crystal; symmetry; system; functional; result
sodium tin bromide; No. 36; -; r2SCAN+rVV10; "lattice constant a 4.258 Å; lattice constant b 20.44 Å; lattice constant c 7.258 Å; density 4.011 g/cm³; mean distance to the nearest neighbour 2.852 Å"
ordered Ga0.8Al0.2N; No. 119; under 4 GPa; DFT-r2SCAN; "lattice constant a 3.148 Å; lattice constant c 22.21 Å; density 5.670 g/cm³; mean distance to the nearest neighbour 1.920 Å; shortest distance from Al to its first shell of neighbours 1.884 Å; longest distance from Al to its first shell of neighbours 1.884 Å"
Ti2W2CN; No. 119; -; DFT-r2SCAN; "lattice constant a 4.227 Å; lattice constant c 8.343 Å; density 10.90 g/cm³; mean distance to the nearest neighbour 2.067 Å"
LuPd2Ag; No. 12; -; DFT-r2SCAN; "lattice constant a 5.955 Å; lattice constant b 5.958 Å; lattice constant c 3.883 Å; density 11.95 g/cm³; mean distance to the nearest neighbour 2.863 Å; mean distance from Ag to its 12 nearest neighbours 2.902 Å"